When HInSe₄Si (P2₁, monoclinic) is calculated with r2SCAN+rVV10, the density is 4.48 g/cm³, the ΔE vs. competing phases is 104 meV/atom and the energy of cohesion is 3.30 eV atom⁻¹.
When InLi (Pm3̄m, cubic) is calculated with GGA-PBEsol, the density is 5.42 g/cm³ and the total density of states (TDOS) at E_F is 0.29 per eV per atom. Experiment gives InLi (Fd-3m) a density of 5.158 g/cm³ (single crystal, 293 K).
When Al₇Os₃Si₂Y₂ (Cmcm, orthorhombic) is calculated with a learned potential, at 300 K with vibrations, on a structure that the potential relaxed and DFT didn't, the V(300 K) from an ML potential including phonons is 16.29 Å^3/atom.
We ran r2SCAN, for the best-conducting or the mean polarisation on InSrTl₂ (P4/mmm, tetragonal) and found that its lowest plasmon resonance energy (max-conductivity or avg. polarization) is 10.28 eV.